| Compound | Space group | Theory | Result |
|---|---|---|---|
| Ta3Rh3Pd2 | #47 | DFT (r2SCAN) | electronic density of states N(EF) with SO coupling 0.73 per eV per atom |
| Ru4RhPt4 | #139 | DFT (r2SCAN) | electronic density of states N(EF) with SO coupling 0.93 per eV per atom; E_coh with spin-orbit coupling 5.61 eV per atom |
| SrPt3Ga4 | #123 | DFT (r2SCAN) | electronic density of states N(EF) with SO coupling 0.43 per eV per atom |
| Ba3Au4P2 | #12 | r²SCAN+rVV10 | electronic density of states N(EF) with SO coupling 0.19 per eV per atom |
| BaMg2Sn2 | #129 | DFT (r2SCAN) | electronic density of states N(EF) with SO coupling 0.21 per eV per atom |
| Rb4Pu3HfSe8 | #166 | r²SCAN+rVV10 | electronic density of states N(EF) with SO coupling 0.85 per eV per atom |
| Tl3U3SnS8 | #166 | r²SCAN+rVV10 | electronic density of states N(EF) with SO coupling 0.28 per eV per atom |
| Ti5TaSn2 | #115 | DFT (r2SCAN) | electronic density of states N(EF) with SO coupling 0.98 per eV per atom |
| MgTaMn4 | #216 | DFT (r2SCAN) | electronic density of states N(EF) with SO coupling 0.52 per eV per atom; E_coh with spin-orbit coupling 3.60 eV per atom |
| Hf2Pd3Pt | #99 | DFT (r2SCAN) | electronic density of states N(EF) with SO coupling 0.57 per eV per atom |
| TbPtGa | #62 | DFT (r2SCAN) | electronic density of states N(EF) with SO coupling 0.46 per eV per atom |
| CuInBi | F-43m | DFT (r2SCAN) | electronic density of states N(EF) with SO coupling 0.44 per eV per atom |
| AuAs2 | #58 | DFT (r2SCAN) | electronic density of states N(EF) with SO coupling 0.43 per eV per atom |
| Ca2Ir5B4 | #69 | DFT (r2SCAN) | electronic density of states N(EF) with SO coupling 0.36 per eV per atom; E_coh with spin-orbit coupling 6.23 eV per atom |
| Nb4AgAu5 | #123 | DFT (r2SCAN) | electronic density of states N(EF) with SO coupling 0.65 per eV per atom |
| La2Au4GeBi | #164 | DFT (r2SCAN) | electronic density of states N(EF) with SO coupling 0.40 per eV per atom |
| Zr3PdPt2Zn2Al | Amm2 | DFT (r2SCAN) | electronic density of states N(EF) with SO coupling 0.56 per eV per atom |
| Sc6Pt2S | #14 | DFT (r2SCAN) | electronic density of states N(EF) with SO coupling 0.84 per eV per atom; E_coh with spin-orbit coupling 5.23 eV per atom |
| MoIrP | #62 | DFT (r2SCAN) | electronic density of states N(EF) with SO coupling 0.20 per eV per atom |
| NbNiAu | #12 | DFT (r2SCAN) | electronic density of states N(EF) with SO coupling 0.57 per eV per atom |
| TiPd5Au6 | #65 | DFT (r2SCAN) | electronic density of states N(EF) with SO coupling 0.44 per eV per atom |
| Sr2PtSi2 | #12 | DFT (r2SCAN) | electronic density of states N(EF) with SO coupling 0.48 per eV per atom |
| BaCaHgBi2 | Cmc21 | r²SCAN+rVV10 | electronic density of states N(EF) with SO coupling 0.03 per eV per atom |
| HfTi2NiPd3As4 | #6 | DFT (r2SCAN) | electronic density of states N(EF) with SO coupling 0.17 per eV per atom |